{"compound": "Mg4As7P", "space_group": "P1", "method": "r2SCAN", "harmonic mean of the directional hole effective masses [mₑ]": 0.892, "polycrystalline shear modulus in the Voigt-Reuss-Hill approximation [GPa]": 20.27, "VRH Young's modulus [GPa]": 53.50, "mixing enthalpy with respect to Pna21 MgP₂ and Pna21 MgAs₂ [meV/atom]": 7.272, "Voigt-Reuss-Hill Poisson ratio ν_VRH": 0.320, "longitudinal sound speed in the polycrystalline material [km/s]": 4.726}
{"compound": "Li3TaO4", "space_group": "I-43m", "method": "HSE06", "harmonic mean of the directional hole effective masses [mₑ]": 1.977}
{"compound": "Ag₂GeS₃", "space_group": "P2₁/c", "method": "r2SCAN", "remark": "doubtful", "harmonic mean of the directional hole effective masses [mₑ]": 1.329}
{"compound": "Cd₄Hf₃SnO₁₂", "space_group": "P1̄", "method": "r2SCAN", "harmonic mean of the directional hole effective masses [mₑ]": 3.885, "mixing enthalpy with respect to Pnma CdSnO₃ and Pnma CdHfO₃ [meV/atom]": -2.532}
{"compound": "AgCdHgBSe₄", "space_group": "I4̄", "method": "TASK", "harmonic mean of the directional hole effective masses [mₑ]": 0.229}
{"compound": "ordered WS₁.₅Te₀.₅", "space_group": "C2/m", "system": "ultrathin sheet, 2-layer", "method": "rev-vdW-DF2", "harmonic mean of the directional hole effective masses [mₑ]": 0.782}
{"compound": "RbLiSnF₆", "space_group": "P312", "method": "HSE12", "remark": "doubtful", "harmonic mean of the directional hole effective masses [mₑ]": 4.934}
{"compound": "NaLi3Ca4Tl4Sn4", "space_group": "P-43m", "method": "HSE06", "remark": "doubtful: the gap is so narrow that the bands may be inverted", "harmonic mean of the directional hole effective masses [mₑ]": 0.069}